[AM05] cubic RbBH4 (space group F-43m): bulk modulus B0 = 11 GPa [experiment: RbBH4 (Fm-3m): bulk modulus = 14.5 GPa]
[B3LYP] malayaite (CaSnSiO5): high-frequency dielectric constant = 3.10